In2GaP3 in P3m1, under +1.2% shear between [1-100] and [11-20]
functional: DFT (PBEsol)
computed smallest direct gap: 0.499 eV

hexagonal lanthanum oxide in P-3m1, under biaxial strain of -0.8% in the (0001) plane
functional: HSE06 hybrid DFT
computed smallest direct gap: 5.403 eV
expt.: La2O3 (C-form, Ia-3): optical gap = 5.6 eV (film, onset of strong absorption, UV absorption edge)

Sc2O2Se in I4/mmm, at 15 GPa
functional: GW (G₀W₀@PBE)
computed smallest direct gap: 3.604 eV

Ge2ZrHfO6 in Pmm2
functional: mBJ
computed smallest direct gap: 2.685 eV